At the LDA+U level, the BeZnS2(110) surface (I-42d, tetragonal) (7.2 Å film) (remark: doubtful: it includes the strain energy of another functional's geometry) shows a γ_surf of 0.74 J/m2.
At the DFT-HSE06 level, the Ac2S2Te(11-20) surface (P-3m1, trigonal) (7.3 Å film) shows a γ_surf of 0.69 J/m2.
According to DFT-HSE06, the (110) surface of V2AuS4 (Imm2) (6.1 Å film) (remark: doubtful: it includes the strain energy of another functional's geometry) has a γ_surf of 0.85 J/m2.
According to DFT-PBEsol, the (110) surface of CrFeSi (F-43m) (9.4 Å film) has a γ_surf of 3.04 J/m2.
According to DFT-PBEsol, the RhCo(110) surface (P4mm, tetragonal) (5.5 Å film) has a γ_surf of 2.77 J/m2.
According to DFT-HSE06, the (101) surface of FeIr3Ga2 (P4/mmm) (5.7 Å film) (remark: doubtful: it includes the strain energy of another functional's geometry) has a γ_surf of 2.40 J/m2.
According to DFT-PBEsol, the CrMnSb2O8(100) surface (Cmmm, orthorhombic) (9.6 Å film) (remark: not the ground state; doubtful: this method may have relaxed the cell to another structure than the given one) has a γ_surf of 0.93 J/m2.
According to PBEsol+SOC, the Ir4Co(0001) surface (R-3m, rhombohedral) (10.8 Å film) has a γ_surf of 2.62 J/m2.
According to HISS, the ordered In0.8Ga0.2P0.8As0.2(010) surface (Imm2, orthorhombic) (8.2 Å film) (remark: doubtful: it includes the strain energy of another functional's geometry) has a γ_surf of 0.74 J/m2.
At the DFT-HSE06 level, the La2In(001) surface (Pnma, orthorhombic) (19.5 Å film) (remark: doubtful: it includes the strain energy of another functional's geometry) shows a γ_surf of 0.92 J/m2.
According to PBEsol+D3(BJ), the (100) surface of CuAl2AsSe2 (I-4m2) (3.9 Å film) (remark: doubtful: it includes the strain energy of another functional's geometry) has a γ_surf of 0.83 J/m2.
At the DFT-r2SCAN level, the (100) surface of SrAu5Ga (I-4m2) (3.6 Å film) shows a γ_surf of 0.90 J/m2.
According to MS1, the AgInSTe(010) surface (Cc, monoclinic) (4.3 Å film) (remark: doubtful: it includes the strain energy of another functional's geometry) has a γ_surf of 0.26 J/m2.
According to DFT-PBEsol, the MgYAlGe2(11-20) surface (P3m1, trigonal) (4.2 Å film) has a γ_surf of 1.00 J/m2.
According to r²SCAN+SOC, the ScTe4(101) surface (P4/mcc, tetragonal) (9.7 Å film) (remark: doubtful: it includes the strain energy of another functional's geometry) has a γ_surf of 0.23 J/m2.
According to DFT-PBEsol, the Ti4GeC2Bi(11-20) surface (P-6m2, hexagonal) (4.7 Å film) has a γ_surf of 2.04 J/m2.